Simulation summary

According to HSE06+D3(BJ), Ti2S2SeTe [P3m1] has a theoretical bandgap energy of 0.0 eV.